Q: What does rSCAN give for CsRbSb4S8 (space group P1) (remark: doubtful: it includes the strain energy of another functional's geometry)?
A: The excess enthalpy over a mechanical mixture of P-1 CsSb2S4 and P-1 RbSb2S4 is 1.467 meV per atom.